compound	case	method	remark	mean radius R_1 of the first coordination shell of O [angstrom]	shortest bond length around O [angstrom]	longest O nearest-neighbor bond length [angstrom]	displacement of the O atom from its ideal lattice site [angstrom]	magnetic moment per dopant atom [μB]	average first-shell distance around the replaced atom in the undoped lattice [angstrom]
oxygen-doped BAs (F-43m) with a dopant concentration of 5.7×10²⁰ atoms/cm³ (1.56% of the arsenic replaced)	periodic array of neutral dopants, at the undoped r2SCAN lattice, site symmetry mm2	r²SCAN	not checked against measurements; another form is close in energy, and other methods may prefer it	2.124	1.446	2.803	0.67	1	2.072